Calculations on ZrSc3N4 (R-3m, rhombohedral) with r2SCAN yield a minimum over directions of the phonon-limited resistivity ρ at 300 K (r2SCAN, with SOC correction if any) of 18.13 μΩ-cm. Calculations on CoBe2CuO4 (I-4, tetragonal) with Boltzmann equation in r2SCAN+U (remark: without scattering by spins) yield a κ_lat anisotropy ratio (max/min) at 300 K from BTE calculations using r2SCAN with a Hubbard U correction of 1.12, a minimum over directions of the lattice thermal conductivity κ_l at 300 K from Boltzmann transport using r2SCAN with a Hubbard U correction of 10.90 W/(m K) and a κ_l,avg at T = 300 K from r²SCAN+U of 11.7 W/(m K).